Calculated properties

compound	space group	case	functional	remark	result
TiSiCSn	R3m	-	DFT (PBEsol)	doubtful: the cell is unstable against strain in DFT	c11 94.67 GPa; c12 79.94 GPa; c13 61.48 GPa; c33 274.8 GPa; c44 -224.0 GPa
Cd4SbAsBr2	I-4	on the lattice of Cd4SbAsI2	DFT (PBEsol)	-	calculated minimum direct band gap 0.451 eV
BaPt2As	I-42d	-3% uniaxial strain along [110], other dimensions held	DFT (r2SCAN)	-	mean nearest-neighbour distance 2.652 Å; minimum first-shell coordination distance d_min of Ba 3.407 Å; maximum distance from Ba to its first-shell neighbors 3.698 Å
Cr3Si-type Ti3Pt	-	+2% biaxial strain in the (111) plane	DFT (LDA)	-	density of electronic states g(E) within roughly 0.2 eV on either side of the Fermi level 1.187 states/eV per atom; elastic strain energy 7.891 meV/atom; avg. in-plane stress (+ = tension) 4.373 GPa